We ran HSE06 on zinc on the gallium site adjacent to zirconium on the gallium site in beta-Ga2O3 (lowest-energy configuration for each charge state) (remark: not checked against measurements) and found that its lowest principal value of the elastic dipole (positive if it expands the crystal) (charge 0) is 12.6 eV, its middle principal value of the elastic dipole (positive if it expands the crystal) (charge 0) is 14.4 eV and its highest principal value of the elastic dipole (positive if it expands the crystal) (charge 0) is 14.6 eV.
When a substitutional antimony dopant adjacent to the vacancy in diamond-cubic Ge (space group Fd-3m) (lowest-energy configuration for each charge state) is calculated with DD-r2SCAN (remark: the spin is unsure), the lowest principal value of the elastic dipole (positive if it expands the crystal) (charge -1, Fermi level at the valence band top) is -5.9 eV, the middle principal value of the elastic dipole (positive if it expands the crystal) (charge -1, Fermi level at the valence band top) is -5.9 eV and the highest principal value of the elastic dipole (positive if it expands the crystal) (charge -1, Fermi level at the valence band top) is 0.7 eV.
We ran HSE06 on gallium on the silicon site adjacent to gallium on the silicon site in low quartz (SiO2) (lowest-energy configuration for each charge state) (remark: not checked against measurements) and found that its lowest principal value of the elastic dipole (positive if it expands the crystal) (charge 0) is -7.5 eV, its middle principal value of the elastic dipole (positive if it expands the crystal) (charge 0) is 8.9 eV and its highest principal value of the elastic dipole (positive if it expands the crystal) (charge 0) is 13.2 eV.
We ran HSEsol on Hf on Al's site next to Mg on Al's site in θ-Al2O3 (space group C2/m) (in its lowest form at each charge) (remark: the supercell may bias an open shell's anisotropy; not checked against measurements) and found that its lowest principal value of the elastic dipole (positive if it expands the crystal) (charge -1, Fermi level at the valence band top) is 16.1 eV, its middle principal value of the elastic dipole (positive if it expands the crystal) (charge -1, Fermi level at the valence band top) is 20.9 eV and its highest principal value of the elastic dipole (positive if it expands the crystal) (charge -1, Fermi level at the valence band top) is 27.1 eV.
When interstitial Co in Si2N2O (space group Cmc21) (in the lowest form on its migration path) is calculated with GGA-PBEsol (remark: a rival form or path lies close; the supercell may bias an open shell's anisotropy; not checked against measurements), the lowest principal value of the elastic dipole (positive if it expands the crystal) (charge 0) is -4.4 eV, the middle principal value of the elastic dipole (positive if it expands the crystal) (charge 0) is -2.9 eV and the highest principal value of the elastic dipole (positive if it expands the crystal) (charge 0) is -2.1 eV.
When B on Si's site next to Sc on Si's site in 4H-SiC (space group P63mc) (in its lowest form at each charge) is calculated with HSE06 (remark: not checked against measurements), the lowest principal value of the elastic dipole (positive if it expands the crystal) (charge 0) is -13.5 eV, the middle principal value of the elastic dipole (positive if it expands the crystal) (charge 0) is 0.7 eV and the highest principal value of the elastic dipole (positive if it expands the crystal) (charge 0) is 11.1 eV.
When sodium on the zinc site adjacent to silicon on the zinc site in wurtzite ZnO (lowest-energy configuration for each charge state) is calculated with r²SCAN (remark: not checked against measurements), the lowest principal value of the elastic dipole (positive if it expands the crystal) (charge +1, Fermi level at the valence band top) is 1.3 eV, the middle principal value of the elastic dipole (positive if it expands the crystal) (charge +1, Fermi level at the valence band top) is 3.1 eV and the highest principal value of the elastic dipole (positive if it expands the crystal) (charge +1, Fermi level at the valence band top) is 5.3 eV.
When Ca on Ga's site next to a vacancy of N in wurtzite GaN (space group P63mc) (in its lowest form at each charge) is calculated with r²SCAN (remark: not checked against measurements), the lowest principal value of the elastic dipole (positive if it expands the crystal) (charge +1, Fermi level at the valence band top) is 9.6 eV, the middle principal value of the elastic dipole (positive if it expands the crystal) (charge +1, Fermi level at the valence band top) is 14.5 eV and the highest principal value of the elastic dipole (positive if it expands the crystal) (charge +1, Fermi level at the valence band top) is 16.4 eV.
When Si on Hf's site next to interstitial H in HfSiO4 (space group I41/amd) (in its lowest form at each charge) is calculated with HSE06 (remark: not checked against measurements), the lowest principal value of the elastic dipole (positive if it expands the crystal) (charge +1, Fermi level at the valence band top) is -19.4 eV, the middle principal value of the elastic dipole (positive if it expands the crystal) (charge +1, Fermi level at the valence band top) is -8.4 eV and the highest principal value of the elastic dipole (positive if it expands the crystal) (charge +1, Fermi level at the valence band top) is 11.6 eV.
We ran HSE06 on interstitial Pd in rutile SnO2 (space group P42/mnm) (in the lowest form on its migration path) (remark: not checked against measurements) and found that its lowest principal value of the elastic dipole (positive if it expands the crystal) (charge +2, Fermi level at the valence band top) is 7.8 eV, its middle principal value of the elastic dipole (positive if it expands the crystal) (charge +2, Fermi level at the valence band top) is 16.5 eV and its highest principal value of the elastic dipole (positive if it expands the crystal) (charge +2, Fermi level at the valence band top) is 23.3 eV.
When carbon on the oxygen site adjacent to yttrium on the hafnium site in HfZrO4 (space group Pc) (ordered alloy, lowest-energy configuration for each charge state) is calculated with HSE06 (remark: not checked against measurements), the lowest principal value of the elastic dipole (positive if it expands the crystal) (charge +1, Fermi level at the valence band top) is 8.0 eV, the middle principal value of the elastic dipole (positive if it expands the crystal) (charge +1, Fermi level at the valence band top) is 16.0 eV and the highest principal value of the elastic dipole (positive if it expands the crystal) (charge +1, Fermi level at the valence band top) is 22.7 eV.
We ran DD-r2SCAN on a substitutional platinum dopant adjacent to hydrogen at an interstitial site in diamond cubic Si (lowest-energy configuration for each charge state) and found that its lowest principal value of the elastic dipole (positive if it expands the crystal) (charge +1, Fermi level at the valence band top) is -3.9 eV, its middle principal value of the elastic dipole (positive if it expands the crystal) (charge +1, Fermi level at the valence band top) is -3.7 eV and its highest principal value of the elastic dipole (positive if it expands the crystal) (charge +1, Fermi level at the valence band top) is 9.7 eV.